Simulation summary

When Rh2Cm5O12 [C2/m] is calculated with r²SCAN, the nearest neighbours (Rh–O) is 1.97 Å and the nearest neighbours (Cm–O) is 2.34 Å.
We ran r²SCAN on the cobalt nickel germanide CoNi9Ge2 [No. 123] and found that its interband ε2 (3 eV) is 11 and its interband ε2 (5 eV) is 6.7.
When the Mg-Cu-Ga compound Mg2CuGa3 [No. 25] is calculated with r²SCAN, the mean interband ε2 from 800 to 2500 nm is 22.
When the Mg-Rh-Ga compound MgRh3Ga2 [No. 123] is calculated with r²SCAN, the permittivity at 633 nm (ε1) is 1.1 and the permittivity at 633 nm (ε2) is 18.
We ran HSE on the sodium silver copper chloride NaAg2CuCl6 [No. 1] and found that its sizes of the largest moments within atomic spheres (Cu) is 0.66 μB, its sizes of the largest moments within atomic spheres (Ag) is 0.36 μB and its sizes of the largest moments within atomic spheres (Cl) is 0.13 μB.
When LaZnFeSnO6 [No. 7] is calculated with r²SCAN+U, the shear modulus is 58.8 GPa, the Young's modulus is 156 GPa, the Poisson ratio is 0.32, the density is 6.39 g/cm³, the hydrostatic bulk modulus is 137 GPa and the universal anisotropy index is 0.81.
When ZnAs2 [I4122] is calculated with r²SCAN, the bulk over shear modulus is 1.65, the longitudinal sound speed is 4.19 km/s, the transverse sound speed is 2.43 km/s, the mean sound speed is 2.69 km/s, the Debye temperature is 288 K and the minimum lattice thermal conductivity is 0.65 W/(m K). When ZnAs2 (monoclinic, P21/c) is measured, the Debye temperature is 234 K.
We ran r²SCAN+U+rVV10 on the cesium titanium bromide Cs2TiBr4 [No. 139] and found that its electron mass (in the ab plane) is 4.6 m_e and its electron mass (along c) is 6.0 m_e.
When the V-Mo compound VMo4 [No. 12] is calculated with r²SCAN, the absorption of a small sphere in water (400 to 700 nm) is 9.5 μm²/μm³ and the absorption of a small sphere in water (700 to 1350 nm) is 3.7 μm²/μm³.
We ran r²SCAN+rVV10 on C10H10CdCl2N2 [No. 14] and found that its electrons per atom (filled shells, N 2p) is 3.6, its band centre from the valence band top (filled shells, N 2p) is -3.96 eV, its electrons per atom (filled shells, H 1s) is 0.7, its band centre from the valence band top (filled shells, H 1s) is -5.60 eV, its electrons per atom (filled shells, Cd 4d) is 10 and its band centre from the valence band top (filled shells, Cd 4d) is -6.20 eV.
When the Fe-Ni compound Fe8Ni [No. 139] is calculated with r²SCAN, the log moment slope with log volume is 0.49 and the hydrostatic bulk modulus is 184 GPa.
We ran r²SCAN on the Y-Sc-Cu-Al compound YScCuAl [No. 216] and found that its interband ε2 (0.5 eV) is 75, its interband ε2 (0.75 eV) is 19, its interband ε2 (1 eV) is 13, its interband ε2 (1.25 eV) is 20, its interband ε2 (1.5 eV) is 20 and its interband ε2 (2 eV) is 15.
We ran r²SCAN on the sodium barium thorium fluoride Na2BaThF8 [No. 5] and found that its mean Bader basin volume (Na) is 8.7 Å³, its mean Bader basin volume (Ba) is 23.5 Å³, its mean Bader basin volume (Th) is 17.0 Å³ and its mean Bader basin volume (F) is 16.8 Å³.
When the Sr-Ga-Al compound Sr2Ga2Al [No. 12] is calculated with r²SCAN, the electrons per atom (filled shells, Ga 4s) is 1.3, the band centre from the Fermi level (filled shells, Ga 4s) is -5.90 eV, the electrons per atom (filled shells, Ga 4p) is 2.7, the band centre from the Fermi level (filled shells, Ga 4p) is -1.67 eV, the electrons per atom (filled shells, Al 3p) is 2.4 and the band centre from the Fermi level (filled shells, Al 3p) is -2.54 eV.
We ran r²SCAN on the Sc-Rh-Sn compound Sc2Rh5Sn [No. 55] and found that its absorption of a small sphere in water (400 to 700 nm) is 11 μm²/μm³ and its absorption of a small sphere in water (700 to 1350 nm) is 5.4 μm²/μm³.
We ran r²SCAN+rVV10 shifted to the HSE06 gap on the rubidium samarium erbium sulfide Rb3SmEr2S6 [No. 12] and found that its refractive index at 589 nm (perpendicular to the ab plane) is 2.17, its refractive index at 589 nm (along b) is 2.28 and its refractive index at 589 nm (along a) is 2.28.